DFT results

compound  space group  functional  remark  result
monoclinic Ba2In3Pt  Cm  r2SCAN  -  calculated energy band gap 0.00 eV
monoclinic BBaLiO3  P2_1/c  r²SCAN with the gap of HSE06, with independent particles  -  imaginary part of the film's refractive index at 532 nm 0.00; thin-film refractive index (n) at λ = 532 nm 1.74
LaAu2Bi  P63/mmc  r²SCAN, for the best-conducting or the mean polarisation  above a zero of ε1 at 1.27 eV that is too damped to count  lowest plasmon energy for the most conductive or the average polarisation 10.96 eV
triclinic Gd3O12Y5  P1  derived from displacements and Berry phases for the dielectric response (r²SCAN)  -  average frequency ω_avg of the polar lattice vibrations 302 1/cm
orthorhombic MnO4Pd  Cmmm  r2SCAN  -  net spin moment 0.00 μB per atom
orthorhombic Ni3RhZr4  Pmm2  r2SCAN  -  atomic volume 17.0 A^3/atom
Ba8Gd4Cu12O27  C2/m  r²SCAN+U  -  maximum magnetic moment on an individual atom 6.89 Bohr magnetons; saturation magnetisation μ_0M_s 0.00 T; Fermi-level spin polarization magnitude 0.00 %; energy by which FM order is favored over the best competing order -74 meV per magnetic atom
monoclinic Al2Ga4O9  C2/m  HSE06  -  calculated minimum direct energy gap 4.83 eV; calculated electronic band gap Eg with SOC included 4.79 eV; density 5.24 g/cm3; energy relative to competing phases 2 meV atom⁻¹